Within r2SCAN+rVV10, amorphous ZrO2-SrO (37 mol% SrO, balance ZrO2) (remark: a learned potential made the glass) is found to have a material density of 4.978 g/cc, an E of 91.7 GPa, an average number of nearest neighbors per cation of 6.29, a bond length (mean) of 2.296 angstrom and a formation energy per atom (E_form) of -3.53 eV per atom.

Within r²SCAN, amorphous La2O3-HfO2-Sc2O3 (37.4 mol% HfO2 and 13.8 mol% Sc2O3, balance La2O3) (remark: a learned potential made the glass) is found to have an ε(0) of 24.4.

amorphous Se61Ge25S14 was studied in r2SCAN with HSE06's shift (remark: a learned potential made the glass), where its n (λ = 1550 nm) equals 2.349.

amorphous SiO2-MgO-B2O3 (30.8 mol% MgO and 9.9 mol% B2O3, balance SiO2) was studied in r2SCAN+rVV10 (remark: a learned potential made the glass), where its bond length (mean) equals 1.717 angstrom and its formation energy per atom (E_form) equals -2.88 eV per atom.

amorphous Zr0.54Hf0.38Ba0.08O0.77N0.77 was studied in r2SCAN with HSE06's shift (remark: a learned potential made the glass), where its calculated Tauc band gap equals 3.08 eV and its n (λ = 633 nm) equals 2.520.

amorphous Ti0.81Hf0.19O2 was studied in r2SCAN+rVV10 (remark: a learned potential made the glass), where its material density equals 5.109 g/cc, its E equals 135 GPa, its average number of nearest neighbors per cation equals 5.86, its bond length (mean) equals 1.981 angstrom and its formation energy per atom (E_form) equals -3.38 eV per atom.

amorphous Si51B22Ti14Mg13 oxide was studied in r²SCAN (remark: a learned potential made the glass), where its ε(0) equals 5.86.

amorphous Zr85Hf15 oxynitride with 9% N was studied in r2SCAN+rVV10 (remark: a learned potential made the glass), where its material density equals 6.161 g/cc, its E equals 149 GPa, its average number of nearest neighbors per cation equals 6.45, its bond length (mean) equals 2.137 angstrom and its formation energy per atom (E_form) equals -3.47 eV per atom.

amorphous Se57Sb35Ge8 was studied in r2SCAN+rVV10 (remark: a learned potential made the glass), where its material density equals 5.105 g/cc, its E equals 20.4 GPa, its mean number of nearest neighbours equals 2.58, its bond length (mean) equals 2.602 angstrom and its formation energy per atom (E_form) equals -0.169 eV per atom.

amorphous Te42Ge31Sb27 was studied in r2SCAN with HSE06's shift (remark: a learned potential made the glass), where its n (λ = 1550 nm) equals 5.252.

amorphous Al93Si7 oxide was studied in r2SCAN+rVV10 (remark: a learned potential made the glass), where its material density equals 3.184 g/cc, its E equals 160 GPa, its average number of nearest neighbors per cation equals 4.60, its bond length (mean) equals 1.805 angstrom and its formation energy per atom (E_form) equals -3.21 eV per atom.

Within r2SCAN with HSE06's shift, amorphous PbO-WO3-TeO2 (40 mol% WO3 and 14 mol% TeO2, balance PbO) (remark: a learned potential made the glass) is found to have a calculated Tauc band gap of 3.86 eV and a n (λ = 633 nm) of 2.115.

amorphous In2O3-Ga2O3-GeO2 (38.9 mol% Ga2O3 and 14.8 mol% GeO2, balance In2O3) was studied in r²SCAN (remark: a learned potential made the glass), where its ε(0) equals 14.2.

amorphous Ta2O5-Al2O3-MgO-SiO2 (25 mol% Ta2O5, 25 mol% SiO2 and 22.1 mol% Al2O3, balance MgO) was studied in a learned potential, where its mass density ρm equals 4.756 g/cc, its atomic density equals 74.84 atoms/nm³ and its coordination number averaged over all cations equals 4.818.

Within r2SCAN with HSE06's shift, amorphous Al2O3-doped HfO2 (8.1 mol% Al2O3) (remark: a learned potential made the glass) is found to have a calculated Tauc band gap of 5.53 eV and a n (λ = 633 nm) of 2.042.

Within r²SCAN, amorphous Si0.52H0.48 (mass density 1.769 g cm⁻³) (remark: a learned potential made the glass) is found to have an ε(0) of 8.28.

amorphous Co56Fe16P16Hf12 was studied in r²SCAN (remark: a learned potential made the glass), where its material density equals 9.273 g/cc, its mean number of nearest neighbours equals 12.2, its bond length (mean) equals 2.590 angstrom and its formation energy per atom (E_form) equals -0.223 eV per atom.

Within r2SCAN with HSE06's shift, amorphous Ge34S29Se23As14 (remark: a learned potential made the glass; this method failed a lab check: Tauc gap, between like materials) is found to have a calculated Tauc band gap of 1.34 eV.

Within HSE, amorphous Al51Si49 oxynitride with 25% N (remark: a learned potential made the glass) is found to have a calculated electronic band gap taking tail states into account of 4.53 eV.

Within r2SCAN+rVV10, amorphous ZnO-SnO2-MgO (33 mol% SnO2 and 16 mol% MgO, balance ZnO) (remark: a learned potential made the glass) is found to have a material density of 5.763 g/cc, an E of 113 GPa, an average number of nearest neighbors per cation of 4.94, a bond length (mean) of 2.029 angstrom and a formation energy per atom (E_form) of -1.84 eV per atom.

amorphous S37Se24Sb22Ge17 was studied in r²SCAN (remark: a learned potential made the glass), where its ε(0) equals 15.7.

Within r2SCAN+rVV10, amorphous Ge39Se27S22P12 (remark: a learned potential made the glass) is found to have a material density of 3.939 g/cc, an E of 31.2 GPa, a mean number of nearest neighbours of 2.91, a bond length (mean) of 2.364 angstrom and a formation energy per atom (E_form) of -0.126 eV per atom.

amorphous Al2O3-Y2O3-SiO2 (25.7 mol% Y2O3 and 23 mol% SiO2, balance Al2O3) was studied in r2SCAN with HSE06's shift (remark: a learned potential made the glass), where its calculated Tauc band gap equals 5.95 eV and its n (λ = 633 nm) equals 1.733.

Within a learned potential, amorphous Al54Si34Y12 oxide is found to have a mass density ρm of 2.943 g/cc, an atomic density of 76.94 atoms/nm³ and a coordination number averaged over all cations of 4.477.

amorphous Se49Ge40Sb11 was studied in r²SCAN (remark: a learned potential made the glass), where its ε(0) equals 20.6.

Within r2SCAN with HSE06's shift, amorphous In2O3-ZnO-HfO2 (29.7 mol% ZnO and 14.1 mol% HfO2, balance In2O3) (remark: a learned potential made the glass) is found to have a n (λ = 633 nm) of 2.119.

Within r2SCAN with HSE06's shift, amorphous Ge0.1Sb0.2Se0.7 (remark: a learned potential made the glass) is found to have a n (λ = 1550 nm) of 2.886.

Within r2SCAN+rVV10, amorphous Na2O/TiO2-doped SiO2 (7.5 mol% Na2O and 5.4 mol% TiO2) (remark: a learned potential made the glass) is found to have a material density of 2.315 g/cc, an E of 58.1 GPa, an average number of nearest neighbors per cation of 4.18, a bond length (mean) of 1.777 angstrom and a formation energy per atom (E_form) of -2.93 eV per atom.

amorphous Si0.93La0.07O0.45N1.01 was studied in r²SCAN (remark: a learned potential made the glass), where its ε(0) equals 8.54.

amorphous Te58Ge24Sb18 was studied in r2SCAN with HSE06's shift (remark: a learned potential made the glass), where its n (λ = 1550 nm) equals 4.733.

amorphous Zn40B39Si21 oxide was studied in r2SCAN with HSE06's shift (remark: a learned potential made the glass), where its calculated Tauc band gap equals 4.61 eV and its n (λ = 633 nm) equals 1.630.

amorphous Y0.37Al0.36Hf0.27O1.29N0.23 was studied in r2SCAN+rVV10 (remark: a learned potential made the glass), where its material density equals 5.968 g/cc, its E equals 137 GPa, its average number of nearest neighbors per cation equals 5.58, its bond length (mean) equals 2.121 angstrom and its formation energy per atom (E_form) equals -3.28 eV per atom.